{"formula": "MgMnV(PO₄)₂F₂", "sg": "P1, #1", "xc": "r2SCAN+U", "splitting between the top valence band and the next same-spin band [eV]": 0.83}